Computed values

amorphous SiO2 surface with 4.1 OH groups per nm², band of the antisymmetric deformation of CH3 bonded to O (4 modes per cell) at the reacting site after the step O-H* + O-Hf(OMe)3* → (O)2Hf(OMe)2* + MeOH (earlier: Hf(OMe)4 monomer binds at O-H and loses OMe as MeOH), computational cell 1.5 nm² in area by DFT-PBEsol (remark: such values missed their lab check in r2SCAN+rVV10; one small patch, and a learned potential made the glass; the product may have lower forms) => intensity-weighted mean harmonic frequency 1424 1/cm